Computed values

adsorbate-free RuO$_2$(110), ordered monolayer of the sulfonic acid C12H26O3S (R-SO3H → RSO3* + H*, R = dodecyl, H* on a surface anion), 2.55 molecules/nm², 1 per cell / optB88-vdW on rev-vdW-DF2 geometries (remark: not checked against measurements; r2SCAN+rVV10's magnetism here may be an artefact; noisy by about 0.05 eV) / work function of the uncoated surface: 5.75 eV
loss of one F atom from adsorbed Al(CH$_3$)F to the Pt(111) surface, leaving Al(CH$_3$)* and F* / rev-vdW-DF2 (remark: this method puts whole depositions too far uphill; a bond is so stretched that an adsorbate may be little more than its pieces) / reaction energy (each species adsorbed separately): 1.89 eV
gas-phase proton-transfer reaction MoClF$_3$ + HF → MoF$_4$ + HCl / CCSD(T)//ωB97X-D3(BJ) (remark: the same calculation in ωB97M-V missed its lab check on activation energies; its basis overbinds saddles with such heavy atoms, so the barrier is probably too low) / activation enthalpy at 298 K (from separated reactants, triplet path): 35.2 kJ/mol
the second transition state in the aqueous cleavage of the Si-O bond of SiH2(GeH3)-OH (a cluster model of SiGe) by OH⁻, 3 further explicit waters, etchant at 1 mol/L, associative path; at this point: Si-O breaks and H transfer / ωB97M-V/SMD//B3LYP-D4 / Si-O Wiberg bond order (bond to the leaving group): 0.10 / intrinsic atomic orbital charge on the central Si: 0.91 e / intrinsic atomic orbital charge on the leaving O: -0.94 e
polar orthorhombic (Pca21) Hf0.5Zr0.5O2 with Al on 6.25% of the cation sites and Ta on 6.25% of the cation sites, clamped to the polar phase's (001) plane at -2% biaxial strain, in its own lowest orientation, one quasi-random Hf14Zr14Al2Ta2O64 cell / r²SCAN+rVV10 / effective coordination number of Al: 5.7 / mean bond length of Al: 1.961 Å / effective coordination number of Hf: 6.6 / mean bond length of Hf: 2.123 Å / effective coordination number of Zr: 6.6 / mean bond length of Zr: 2.141 Å
cubic platinum dialuminide (PtAl$_2$) [Fm$\bar{3}$m], Al-site Co (Co$_\text{Al}$), chemical potentials bounded by the elemental phases or spontaneous vacancy formation, competing compounds not considered / PBEsol on r²SCAN geometries (remark: not checked against measurements) / solution energy (Pt-rich, Co from bulk Co): 0.55 eV / solution energy (Al-rich, Co from bulk Co): 1.85 eV
interstitial O near the interface of amorphous Al2O3 on amorphous SiO2, 2.7 Å into the amorphous Al2O3 from interface 1, bonded to 1 Al + 1 Si at charge 0, bonded to 3 Al at charge -2 / HISS (remark: one site in one model; a metastable level in HSE06; the defect moves or rebonds away from this site; its depth differs with its charge; the same calculation in HSE06 missed its lab check) / transition level above valence band of amorphous Al2O3 (0/-1): 2.67 eV
diamond-cubic germanium, substitutional Pt (Pt$_\text{Ge}$), expt. lattice, charge state +1, total spin 1/2, point group ≈ C3v / DD-PBE0 on HSE06 geometries (remark: sensitive to the k-mesh) / net spin on all the Ge atoms: 0.79 electrons / net spin on all the Pt atoms: 0.22 electrons
low-cristobalite SiO$_2$ (101) facet terminated by single silanols at 4.9/nm², Hf atom (in C2H3Cl2HfO2; bonded to 2 O and 2 Cl, and to 2 O of the surface) of the adsorbed product of the step O-HfCl3* + AcOH → O-HfCl2(OAc)* + HCl (earlier: HfCl4 binds at O-H and loses Cl as HCl), θ = 0.61 nm⁻² / r²SCAN on r²SCAN+rVV10 geometries (remark: the product may have lower forms) / Bader charge of Hf (ground state): 2.56 e / Bader charge of Hf (with the core hole, counting its charge): 2.64 e / adsorbate's gain of Bader electrons with the core hole (which overstates the charge transfer): 0.29
amorphous In$_3$GaZn$_2$O$_8$ with an amorphous Al$_2$O$_3$ overlayer, O atom (bonded to 1 Zn at 1.88 Å, 1 Ga at 1.92 Å and 1 In at 2.05 Å; 1.7 Å from the defect's centre; 5.9 Å into the amorphous In3GaZn2O8 from the interface) at an O vacancy (charge +2; 6.8 Å into the amorphous In3GaZn2O8 from the interface) in a stack / HSE06 ΔSCF (remark: atoms' shifts narrowly missed their lab check; one small model of the interface; includes a wider rearrangement of the stack; an unsure alignment) / core-level O 1s binding-energy shift (relative to the mean line inside the amorphous In3GaZn2O8 without the defect): 0.26 eV
InGaZnO$_4$ in the amorphous phase, O atom (of those within 4 Å) whose 1s level changes most at an O vacancy (charge +2) / r²SCAN with half a core hole (remark: such values missed their lab check; a learned potential made the glass; some sites include a lasting rearrangement of the glass) / shift of the centroid of the O K-edge absorption (relative to the same atom without the defect, mean over 71 sites): -0.16 eV / shift of the centroid of the O K-edge absorption (relative to the same atom without the defect, lowest of 71 sites): -0.80 eV / shift of the centroid of the O K-edge absorption (relative to the same atom without the defect, highest of 71 sites): 0.54 eV / scatter (1σ) of the shift of the centroid of the O K-edge absorption (over 71 sites): 0.31 eV / shift of the centroid of the O K-edge absorption (relative to the same atom without the defect, mean over the 5 sites where it's bonded to 2 In and 1 Ga): -0.28 eV
monoclinic zirconia [P2$_1$/c], C–La defect pair (C$_\text{O}$–La$_\text{Zr}$), charge 0, spin 1/2, on the O site with 4 Zr at a mean 2.21 Å, about C1 symmetry, nucleus: Zr with 6 O at 2.02 to 2.39 Å and 1 C at 2.15 Å, 2.15 Å from the atom with the most spin / DD-PBE0 on HSE06 geometries (remark: the isotropic part lacks core polarization) / axial ⁹¹Zr hyperfine coupling b (A∥ = a + 2b): -1.35 MHz
polar orthorhombic (Pca21) HfO2 with Y on 12.5% of the cation sites and Mo on 6.25% of the cation sites, stress-free, one quasi-random Hf26Y4Mo2O64 cell, single domain, axis 1 the long one and 3 along the polarization as counted from fluorite / r²SCAN+rVV10 (remark: not checked against measurements) / piezoelectric constant d33: -2.7 pm/V / piezoelectric constant d31: -5.0 pm/V / piezoelectric constant d32: -1.9 pm/V / piezoelectric constant d15: -3.9 pm/V / piezoelectric constant d24: 7.4 pm/V / piezoelectric constant d33,f of a clamped film (along c): -4.64 pm/V
OH/H-terminated Si(100)-(2×1) (one of each per dimer, all OH on the same side of the dimer row), I atom (bonded to Si of the surface; accepting an H bond from O) of reacted HI (split into I (on Si) and H (on Si)), θ = 0.85 nm⁻² / PBEsol ΔSCF on r²SCAN+rVV10 geometries (remark: its lab check passed, but had no case like this; the surface is metastable, as it has a lower form; other products may be lower) / core-level I 3d5/2 binding energy (from the vacuum level of the adsorbate-free surface, calibrated to one measured line): 624.23 eV
alpha-alumina [R$\bar{3}$c], Y–vacancy defect pair (Y$_\text{Al}$–Vac$_\text{O}$), total magnetic moment 1 μB for q = -1 and 0 μB for q = -2 / DD-r²SCAN (remark: the spin is unsure; a lower electronic state was found; such barriers missed their lab check, and real ones can be far lower) / classical capture barrier from the configuration-coordinate curves (electron capture at charge -1): 0.01 eV / Marcus capture barrier (electron capture at charge -1): 0.01 eV
Ru(0001)-p(2×2)-O (θ = 1/4, hcp sites), F atom (bonded to C; one of 6 alike) of intact adsorbed hexafluorobutadiene, θ = 0.99 nm⁻² / r²SCAN ΔSCF on r²SCAN+rVV10 geometries (remark: not checked against measurements; at best metastable, as a reacted form is lower; a bond of the surface opens) / core-level F 1s binding-energy shift (relative to F bonded to C in gaseous C4F6, a mean over 6 such atoms, after adding the adsorbate-free surface's work function): -3.87 eV / initial-state part of the F 1s shift (relative to F bonded to C in gaseous C4F6, a mean over 6 such atoms, after adding the adsorbate-free surface's work function): -1.05 eV / final-state (screening) part of the F 1s shift (relative to F bonded to C in gaseous C4F6, a mean over 6 such atoms, after adding the adsorbate-free surface's work function): -2.82 eV
originally bare ZrN(100) in which 1.2 N per nm² were replaced by 3 Cl apiece, reaction N(surface) + 3 HCl(g) → 3 Cl(surface) + NH3(g), periodic surface cell, 0.84 nm² in area / rev-vdW-DF2//r²SCAN+rVV10 (remark: not checked against measurements) / mean reaction energy (from zero up to this coverage): -4.27 eV
gas-phase dissociation SnH(OMe)3 → Sn(OMe)3 + H / CCSD(T)//ωB97X-D3(BJ) (remark: not checked against measurements) / bond dissociation energy at 0 K: 3.05 eV
β-Si$_3$N$_4$(0001) with NH$_2$ and NH coverages of 6.0 and 6.0 nm⁻², etch step (*N)2(*NH)HfF + HF(g) + H2O(g) → (*N)2HfF2···*NH2 + H2O(g) (HF adding across the Hf-N back bond (to *NH), with H2O as the proton's relay; Hf in place of the reacting Si atom; the site also has a dative bond to *NH), simulation box with 1.50 nm² in-plane area / rev-vdW-DF2//r²SCAN+rVV10 (remark: r2SCAN+rVV10 missed its lab check on barriers) / activation barrier (from the adsorbed state): 0.65 eV
wurtzite aluminum nitride [P6$_3$mc], C–Ti defect pair (C$_\text{N}$–Ti$_\text{Al}$), charge 0, atom: C with 1 Ti at 1.90 Å and 3 Al at 1.94 Å, part of the defect / PBEsol ΔSCF on r²SCAN geometries (remark: such values missed their lab check) / core-level C 1s binding-energy shift (relative to C on N's site at charge -1): 1.22 eV
Zr-O bond scission by aqueous HF$_2$⁻ in ZrF$_3$-OSi(OH)$_3$ (a model cluster for Zr silicate), plus 3 explicit H2O, etchant conc. 1 M, route beginning with attachment of the incoming group to the metal / PBE0-D3(BJ)/SMD//B3LYP-D4 (remark: this method missed its lab check; includes the metal's uptake of water; the metal may hold too few waters; forms with a further bridge, which can be much lower, were left out) / Gibbs energy of the fourth transition state relative to the separated reactants (Zr-O breaks, 25 °C): -71.5 kJ/mol / Gibbs energy of the product complex relative to the separated reactants (25 °C): -111.7 kJ/mol
the reaction SiH2I2* → SiH2I* + I* on Ru/Si-terminated CsCl-type RuSi(110) precovered with 6.2 CO per nm², 0.97 nm² cell / optB88-vdW//rev-vdW-DF2 (remark: the same calculation in rev-vdW-DF2 missed its lab check on clean surfaces' barriers; the saddle has no imaginary mode on a rigid slab) / reverse activation barrier from the separately adsorbed products: 2.21 eV / energy of the transition state relative to the gas-phase reactant: 0.27 eV
clean Ir(111), Ti atom (bonded to 4 O) of intact adsorbed Ti(OiPr)4, θ = 0.63 nm⁻² / PBEsol ΔSCF on r²SCAN+rVV10 geometries (remark: its lab check passed, but had no case like this; its calibration, in a metal, may not carry over; less sure for a transition metal in a compound) / core-level Ti 2p3/2 binding energy (from the Fermi level, calibrated to one measured line): 455.97 eV
grain-boundary diffusion of interstitial O along the Σ5 (310)[001] STGB of CsCl-type RhAl / r2SCAN (remark: not checked against measurements) / migration barrier (along [001]): 1.12 eV / migration barrier (along [1-30]): 3.38 eV / migration barrier in the easiest direction minus the bulk's: 0.67 eV / migration barrier in the easiest direction minus the bulk's, plus the segregation energy: -2.21 eV
polar o-Hf$_{0.5}$Zr$_{0.5}$O$_2$ co-doped with cation-site Sc (3.12%) and anion-site H (1.56%), unstressed, a single quasi-random Zr$_{16}$Hf$_{15}$ScO$_{63}$H supercell, uniform P reversal in which polar and spacer layers trade places / r²SCAN+rVV10 (remark: this method missed its lab check; another path to the same state is lower; real films switch at far lower fields) / intrinsic coercive field from the path's steepest slope (forward): 17.8 MV/cm / intrinsic coercive field from the path's steepest slope (backward): 16.7 MV/cm
reaction Ta(NH2)(Cp)* → TaCp(NH)* + H* on N-terminated ε-TaN(10-11) / optB88-vdW//rev-vdW-DF2 (remark: this method puts whole depositions too far uphill) / reaction energy (each species adsorbed separately): -1.10 eV
rutile TiO2 [P42/mnm], Cu on Ti's site, net spin 2 μB at charge -1 and 1 μB at charge -2 / r2SCAN (remark: depends on the cell's size; such energies were too low in their lab check) / vertical emission energy if radiative (electron capture at charge -1): 0.92 eV / vertical photoionization energy (electron release from charge -2): 2.18 eV
gaseous Mg(hfac), name: (hexafluoroacetylacetonato)magnesium / ωB97M-V//ωB97X-D3(BJ) (remark: not checked against measurements; a ground state's spin is unsure) / adiabatic electron affinity: 1.76 eV
SiH$_3$Cl* dissociation into SiH$_2$Cl* and H* on Si-terminated CoSi$_2$(111) with 5.4 preadsorbed Co atoms per nm², slab area 1.12 × 10⁻¹⁴ cm² per cell / RPBE//rev-vdW-DF2 (remark: an adsorbed state may be short-lived; it may split as it lands; DFT didn't follow the whole path) / activation barrier from the adsorbed reactant: 0.00 eV
single Co adatom on Ag-substituted Cu(111) (Ag in 1/4 of the top layer) / r²SCAN+rVV10 (remark: not checked against measurements; the added element's arrangement is assumed) / hopping diffusion barrier in the easiest direction: 0.460 eV
hexagonal silicon carbide (SiC) [P6$_3$mc], He interstitial at the Si core of the vacancy-type Frank partial, 4H polytype, b = 1/4[0001], line direction ⟨11-20⟩, fault plane (0001), lowest-energy core found, one defect every 12.3 Å along the line / HSE06 on r²SCAN geometries (remark: not checked against measurements) / most stable charge state (at the core, Fermi level at mid-gap): 0.00 e / most stable charge state (in the bulk, Fermi level at mid-gap): 0.00 e / transition level above the bulk valence band (+2/0, at the core): 0.83 eV
h-boron nitride [P6$_3$/mmc], Mg–vacancy defect pair (Mg$_\text{B}$–Vac$_\text{N}$), at the measured lattice, charge -2, atom: B with 2 N at 1.49 to 1.62 Å and 1 B at 1.86 Å, 1.2 Å from the defect / PBEsol ΔSCF on r²SCAN geometries (remark: such values missed their lab check, which had only other elements) / core-level B 1s binding-energy shift (relative to the perfect crystal): -3.37 eV